Hg2SnSiAs4 (I-4), -1% biaxial strain in the (001) plane by DFT (PBEsol) -> wavenumber of the lowest-lying optical phonon at the Brillouin zone centre (negative if imaginary) 22.74 cm⁻¹
GeO6SrTe (P312, trigonal), lattice fixed to that of SrSnTeO6 by hybrid DFT (HSE06) -> calculated minimum direct band gap 4.187 eV
Ge2MoNi2Pd (P4mm, tetragonal), -0.5% strain applied along the [001] axis by DFT (r2SCAN) -> atomic volume 13.5 A^3/atom
Mo3O12W (P1, triclinic), +3% equibiaxial strain in (001) by DFT (r2SCAN) -> lattice parameter along the a axis 5.297 Å, lattice parameter b 5.434 Å, c 7.488 Å, D_calc 5.114 g/cc, average nearest-neighbour interatomic distance 1.761 Å, shortest W–X distance (X in the first shell) 1.773 Å
AsBe4Na4P3 (I4mm, tetragonal), at 9 gigapascals by DFT (PBEsol) -> static εr 11.0
AlBa2Ga (R3m, rhombohedral), +1.5% equibiaxial strain in (0001) by DFT (LDA) (remark: doubtful) -> average vF 2.318 10⁵ m/s
NbPd8V3 (C2/m, monoclinic) by hybrid DFT (HSE06) -> heat of formation -0.38 eV/atom
Pd2PtTe6 (R-3, rhombohedral) by DFT (LDA) -> N(E) within ~0.4 eV of EF 0.467 states/eV per atom, mixing energy relative to PdTe2 and PtTe2 in the P-3m1 structure 2.073 meV per atom